α-cristobalite SiO2(101) surface with 4.9 single silanol groups per nm², band of the torsion of OH bonded to Si (one mode per cell) at the reacting site after the step O-H* + HfI4 → O-HfI3* + HI, 1.6 nm² cell by rev-vdW-DF2 (remark: not checked against measurements; the product may have lower forms) => IR intensity per cell with the field normal to the surface 0.0 km/mol